{"formula": "Au₂PbS₃", "sg": "Cc", "case": "+1% uniaxial strain along [010], other dimensions held", "xc": "HSE06@PBE", "calculated smallest direct gap [eV]": 0.805}
{"formula": "Zr₂N₂O", "sg": "I4/mmm", "case": "at 3 GPa", "xc": "DFT-LDA", "lowest optical phonon at the zone centre (negative if imaginary) [cm⁻¹]": 135.6}
{"formula": "Ag₂NiSn", "sg": "Fm3̄m", "xc": "MS2", "calculated band gap [eV]": 0.00}
{"formula": "PbZrNAs", "sg": "P3m1", "case": "at 4 GPa", "xc": "DFT-LDA", "volume [Å³/atom]": 20.1}
{"formula": "Zn₃S₄", "sg": "Fd3̄m", "xc": "PET-OMat-S (machine-learned potential)", "energy of formation [eV/atom]": -0.32}
{"formula": "SnO2", "sg": "P63mc", "measured": "SnO2 (rutile, P42/mnm): band gap = 3.7 eV (0 K)", "xc": "PBE+D3(BJ)", "calculated smallest direct gap [eV]": 1.640}
{"formula": "orthorhombic strontium zirconate", "sg": "Pnma", "case": "-1.5% uniaxial strain along [010]", "xc": "rev-vdW-DF2", "energy relative to the unstrained cell [meV/atom]": 2.618, "uniaxial stress, positive in tension [GPa]": -3.495}
{"formula": "ordered Si₀.₅Ge₀.₅", "sg": "Pmma", "case": "-2.4% uniaxial strain along [001], other dimensions held", "xc": "DFT (PBE)", "lowest optical phonon at the zone centre (negative if imaginary) [cm⁻¹]": 94.67}
{"formula": "Zr₂Ir", "sg": "I4/mcm", "xc": "PET-MAD-S 1.6 (machine-learned potential)", "volume [Å³/atom]": 20.3}
{"formula": "neodymium oxybromide", "sg": "Cmme", "case": "+1.5% uniaxial strain along [100]", "xc": "r2SCAN meta-GGA", "remark": "doubtful", "mean electron mass [m_e]": 6.66}
{"formula": "NiCu₄", "sg": "C2/m", "case": "+1.5% biaxial strain in the (001) plane", "xc": "DFT (PBE)", "volume [Å³/atom]": 11.8}
{"formula": "AgCd2CCl", "sg": "Imma", "case": "Ima2 order", "xc": "optB88-vdW", "calculated band gap [eV]": 1.12}
{"formula": "A15 Mo₃Ir", "measured": "a = 4.972 Å (Cr3Si type)", "xc": "DFT (PBEsol)", "lattice constant a [Å]": 4.940, "density [g/cm³]": 13.22, "mean distance to the nearest neighbour [Å]": 2.543, "shortest distance from Mo to its first shell of neighbours [Å]": 2.470, "longest distance from Mo to its first shell of neighbours [Å]": 3.025}
{"formula": "YScAlN₃", "sg": "P3m1", "xc": "WC", "remark": "doubtful: the gap is so narrow that the bands may be inverted", "hole mass (harmonic mean over directions) [m_e]": 0.428}
{"formula": "Ru₂CoNiSi₈", "sg": "Cm", "case": "-3% uniaxial strain along [001]", "xc": "DFT-LDA", "density of states within about 0.4 eV of the Fermi level [states/eV per atom]": 0.308}
{"formula": "GeSi2", "sg": "P3m1", "case": "-3% uniaxial strain along [0001], other dimensions held", "xc": "Tersoff (force field)", "energy relative to the unstrained cell [meV/atom]": 11.04, "uniaxial stress, positive in tension [GPa]": -5.746}